{"formula": "MoSnW", "sg": "I4/mmm", "case": "+1% biaxial strain in the (001) plane", "xc": "WC", "DOS near EF (about ±0.2 eV) [states/eV per atom]": 0.367}
{"formula": "CGeY2", "sg": "R-3m", "xc": "r²SCAN", "mass density [g/cm³]": 5.238, "average nearest-neighbour interatomic distance [Å]": 2.646, "a-axis lattice constant [Å]": 3.601, "c lattice constant [Å]": 22.23, "average of the 12 shortest interatomic distances from the Ge site [Å]": 3.368}